| compound | symmetry | functional | remark | elastic Debye temperature [K] |
|---|---|---|---|---|
| GdGaO3 (gadolinium gallium oxide) | C2/m, #12 | GGA-PBEsol | - | 395.5 |
| In3PAs2 | Imm2 | SevenNet-0 (machine-learned potential) | - | 213.4 |
| In2AsP | P-4m2 | GFN1-xTB (tight binding) | - | 211.5 |
| ScGaP2O8 | P-4, #81 | GGA-PBEsol | - | 285.8 |
| TiCrV2O8 | C2/m | SevenNet-0 (machine-learned potential) | - | 452.9 |
| ordered GeTe0.75S0.25 | Pm-3m, #221 | GGA-PBEsol | - | 312.6 |
| Y3InP3N | P4/mmm, #123 | SevenNet-0 (machine-learned potential) | - | 356.6 |
| ordered Al0.5In0.5N | P-4m2, #115 | AM05 | - | 538.4 |
| NaLiTaNbO6 | R3, #146 | SevenNet-0 (machine-learned potential) | - | 434.5 |
| NaBiSn2O6 (sodium bismuth tin oxide) | R3, #146 | GGA-PBEsol | - | 419.2 |
| CsKPdF6 (cesium potassium palladium fluoride) | F-43m, #216 | PET-MAD-S 1.6 (machine-learned potential) | - | 153.8 |
| ordered AlP0.6As0.4 | Imm2, #44 | PET-OMat-S (machine-learned potential) | - | 461.1 |
| In4GaPAs4 | Imm2, #44 | SevenNet-0 (machine-learned potential) | - | 218.4 |
| CdHg3Zn4Se8 (cadmium mercury zinc selenide) | R3m, #160 | MACE-MPA-0 (machine-learned potential) | - | 182.8 |
| CdHg3S2Te2 | Cmm2, #35 | Stillinger-Weber (force field) | - | 172.2 |
| YLu3O6 | R3 | MACE-MPA-0+D3(BJ) (machine-learned potential) | - | 412.5 |
| TiBiScRuO6 | R3, #146 | SevenNet-l3i5 (machine-learned potential) | - | 313.4 |
| Ga3AlN3P | Cm, #8 | GGA-PBEsol | - | 570.3 |
| Hf4NbC3N2 | Imm2, #44 | GGA-PBEsol | - | 581.2 |
| In3P2As | Imm2 | PET-MAD-S 1.6+D3(BJ) (machine-learned potential) | - | 261.7 |
| intermetallic ThAl2Pt | Cmcm, #63 | MACE-MPA-0 (machine-learned potential) | - | 247.5 |
| intermetallic TaMo3 | Fm-3m, #225 | EAM (force field) | - | 395.2 |
| AlInP2 | P-4m2 | PBE+D4 | - | 376.2 |
| Y2SSe2 | P-6m2, #187 | GGA-PBE | - | 209.9 |
| Ba3SrMn4O12 (barium strontium manganese oxide) | P-3m1, #164 | SevenNet-l3i5 (machine-learned potential) | not the ground state | 447.0 |
| TlInHf2O6 | Amm2 | MACE-MPA-0 (machine-learned potential) | - | 229.1 |
| ordered Mg0.5Zn0.5Se | P3m1, #156 | GGA-PBEsol | - | 246.1 |
| BaSrTiSnO6 | Pmm2, #25 | LDA | - | 555.8 |
| CaMgZn2Sn2Se8 | C2 | PET-MAD-S 1.6 (machine-learned potential) | - | 179.2 |
| GaAl3B2N6 | Cm, #8 | PET-OMAD-S+D3(BJ) (machine-learned potential) | - | 947.8 |
| ordered CdTe0.5Se0.5 | P-4m2, #115 | GGA-PBE | - | 169.7 |
| Hf2GeSiO8 | C2/m, #12 | MACE-MPA-0 (machine-learned potential) | - | 587.3 |